Calculated properties

Hf2MoCN2 (space group Imm2, orthorhombic)
functional: SevenNet-l3i5 (machine-learned potential)
K0: 255 GPa

Al4AsBi3 (space group Pmm2, orthorhombic)
functional: DFT (LDA)
remark: without LO-TO splitting
ω_max(Γ): 342 cm⁻¹

CsRbAlInO4 (space group P2/m)
functional: SevenNet-0 (machine-learned potential)
cell volume per atom: 15 Å³/atom

BaSr2O3 (space group Immm, orthorhombic)
functional: WC
heat of formation: -2.8 eV/atom

Ru2Ir (space group P-6m2, hexagonal)
functional: rSCAN
remark: doubtful: it includes the strain energy of another functional's geometry
heat of formation: 0.0 eV/atom

RbCd4P2As (space group P4/mmm, tetragonal)
functional: MS1
hole eff. mass (directional harmonic avg.): 0.240 m_e

Ti3Rh (space group Fm-3m)
functional: vdW-DF-cx
remark: not the ground state
cell volume per atom: 15 Å³/atom

Zr2TiNi (space group P4/mmm, tetragonal)
functional: DFT (r2SCAN)
heat of formation: -0.2 eV/atom

ScGe2NbO6 (space group Amm2, orthorhombic)
functional: DFT (PBEsol)
heat of formation: -2.3 eV/atom

SrCaGe2TeS3 (space group Pm, monoclinic)
functional: r2SCAN+rVV10
hole eff. mass (directional harmonic avg.): 1.145 m_e

KZn4P2As (space group P4/mmm, tetragonal)
functional: hybrid DFT (HSE06)
remark: without LO-TO splitting
ω_max(Γ): 312 cm⁻¹

V6AlZn (space group Pm-3, cubic)
functional: DFT (PBEsol)
DOS near EF (about ±0.2 eV): 1.834 states/eV per atom

CdTiTeO6 (space group P312)
functional: MACE-MPA-0 (machine-learned potential)
shear modulus (VRH average): 47.22 GPa
Hill-averaged Young's modulus: 124.0 GPa
single-crystal elastic constant C11: 239.2 GPa
single-crystal elastic constant C12: 115.4 GPa
single-crystal elastic constant C13: 61.23 GPa
single-crystal elastic constant C33: 122.7 GPa

Ti2Ir (space group I4/mcm), on the lattice of Zr2Ir
functional: AM05
theoretical energy gap: 0.0 eV

W5Mo3 (space group P4/mmm, tetragonal)
functional: DFT (PBEsol)
ρ(300 K): 5 μΩ·cm

Cs4Sn3PbSb4 (space group P3m1, trigonal)
functional: evGW@r2SCAN
theoretical minimum direct band gap: 0.406 eV